Within DFT (r2SCAN), Ag substituting for Al at the (211) twin boundary in θ-CuAl2 (2.71 solute atoms per nm²) (remark: may include another fault beside the boundary) is found to have a minimum Ag-Al distance of 2.57 Å, a minimum Ag-Cu distance of 2.62 Å, a Bader charge of the Ag solute of -1.06 e and a Δδn (normal expansion, relative to clean GB) of 0.06 Å.